DFT results

formula  symmetry  case  functional  remark  result
magnesium yttrium hafnium oxide (MgY2HfO6)  P21/c, monoclinic  (010) surface plane, 5.7 Å slab  MACE-MPA-0 (machine-learned potential)  -  surface energy 1.25 J/m2
In2TeSe  P63mc  -  vdW-DF2  without LO-TO splitting  top optical phonon 180 cm-1
GeHfO3  R3m, rhombohedral  -  PBEsol  -  lattice constant a 5.765 Å; lattice constant c 7.271 Å
scandium silicide (Sc5Si3)  P63/mcm, hexagonal  -  HISS  -  density of states within about 0.4 eV of the Fermi level 0.410 states/eV per atom
In2GaP2As(010) slab  Cm, monoclinic  10.2 Å slab  PBEsol+D3(BJ)  -  calculated smallest direct gap 1.058 eV
intermetallic ScAu2AgGa2  P-3m1, trigonal  Zr substitutional on Sc, site fraction 1/6  HSE06  -  density of states within about 0.4 eV of the Fermi level 0.377 states/eV per atom
intermetallic Ca2Pt3CuAl4  C222, orthorhombic  Ni substitutional on Al (site 1 of 3), site fraction 1/12  SOGGA11  -  density of states within about 0.4 eV of the Fermi level 0.491 states/eV per atom
intermetallic PdNiCu4(101) slab  P4/mmm, tetragonal  10.2 Å slab  r2SCAN  -  work function 4.63 eV